First-principles data

[r2SCAN meta-GGA] rutile titanium dioxide: rigidity modulus = 120 GPa, Young's modulus (Y) = 307 GPa, Poisson's ratio (μ) = 0.28, D_calc = 4.25 g/cm3, bulk modulus = 230 GPa, A^U = 1.7 [lab value: shear modulus = 112.04 GPa (rutile, single crystal, 298 K, Hill average from single-crystal constants, ultrasonic pulse), Young's modulus = 277 GPa (rutile), Poisson's ratio = 0.27 (rutile, ceramic, fully dense), density = 4.17 g/cm³ (rutile, given as specific gravity), bulk modulus = 213.6 GPa (rutile, single crystal, 298 K, isothermal, ultrasonic)]
[r²SCAN+rVV10] C18H16F4N2 (space group P-1): mean C Bader volume = 9.5 Å3, mean H Bader volume = 6.5 Å3, mean N Bader volume = 15.3 Å3, mean F Bader volume = 15.4 Å3
[r2SCAN meta-GGA] Co4InTi (space group No. 216): In 5p orbital occupancy per atom = 2.8, occupied In 5p band center relative to the Fermi level = -3.74 eV
[r²SCAN+rVV10] CsGaI3Li (space group No. 11): mean Cs Bader volume = 40.2 Å3, mean Li Bader volume = 4.2 Å3, mean Ga Bader volume = 25.1 Å3, mean I Bader volume = 54.8 Å3
[r2SCAN meta-GGA] CPZr2 (space group No. 166): mean imaginary part of the interband dielectric function from 800 to 2500 nm = 7.6
[r2SCAN meta-GGA] Hf2Pt2Sn (space group No. 127): mean imaginary part of the interband dielectric function from 800 to 2500 nm = 32
[r²SCAN+SOC] BaIn2P2 (space group No. 10): VB spin splitting = 0.00 meV, linear-in-k valence-band spin-splitting parameter = 0.00 eV Å, conduction-electron spin splitting = 0.00 meV, spin-splitting strength α in the conduction band = 0.00 eV Å
[r2SCAN meta-GGA] Ni5SiP (space group P4/mmm): closest Ni–P contact distance = 2.22 angstrom, Ni–Ni nearest-neighbor distance = 2.45 angstrom, closest Ni–Si contact distance = 2.45 angstrom